According to r2SCAN meta-GGA, tetragonal Mn₂B in I4/mcm has a net spin moment of 0.02 μB/atom.
At the r2SCAN meta-GGA level, SrB₆ in Pm-3m shows a net spin moment of 0.00 μB/atom.
At the r2SCAN meta-GGA level, HfZrRuPtSnTe in Pmm2 shows a net spin moment of 0.00 μB/atom.
According to r2SCAN meta-GGA, Sr₄PbO₅ in C2/m has a net spin moment of 0.00 μB/atom.
At the DFT (PBEsol) level, LiTa₄C₄ in I4/m shows a net spin moment of 0.00 μB/atom.
At the optB86b-vdW level, AlTiTe in P4/nmm shows a net spin moment of 0.00 μB/atom.
According to r2SCAN+U, LuCu6Ta7O22 in P2/c has a net spin moment of 0.00 μB/atom.
At the r2SCAN+rVV10 level, YBiO₃ in P4/nmm shows a net spin moment of 0.00 μB/atom.
According to r2SCAN meta-GGA, Sr3WO6 in R-3c has a net spin moment of 0.00 μB/atom.
At the r2SCAN+rVV10 level, CsAl(CN2)2 in Pnma shows a net spin moment of 0.00 μB/atom.
According to r2SCAN+rVV10, InGa₇Se₁₁ in P1 has a net spin moment of 0.00 μB/atom.
According to r2SCAN meta-GGA, Sc3Ti4Ge2N10 in P-3m1 has a net spin moment of 0.00 μB/atom.